| crystal | symmetry | functional | refractive index at 589 nm (at 3° from a) | refractive index at 589 nm (nearly perpendicular to the ab plane) | refractive index at 589 nm (along b) |
|---|---|---|---|---|---|
| Sr2PtSbO6 | C2/m | r2SCAN shifted to the HSE06 gap | 2.02 | 2.59 | 5.57 |